DFT results

Ru2PoTe3 [R-3] was studied in HSE06, where its computed band gap equals 0.61 eV.
AgAu3V4O16 [P-1] was studied in r2SCAN, where its net magnetic moment equals 0.00 μB per atom.
Cs2BeTiS4 [Fddd] was studied in HSE06, where its computed band gap equals 3.27 eV.
Within r2SCAN, TiV4WAg2 [P4/nmm] is found to have a formation energy of -0.02 eV per atom.
Within HSE06, SrLa2O4 [Pnma] is found to have a computed band gap of 4.70 eV.
Within r2SCAN, SnTa2F12 [P213] is found to have a net magnetic moment of 0.00 μB per atom.
ScWC2 [P63/mmc] was studied in r2SCAN, where its bulk modulus equals 269 GPa.
delafossite CuScO2 [R-3m] was studied in the study of doping limits (r2SCAN, against HSE06's band edges), where its p-type doping limit above the valence-band top equals -0.48 eV and its n-type doping limit below the conduction-band bottom equals 1.66 eV.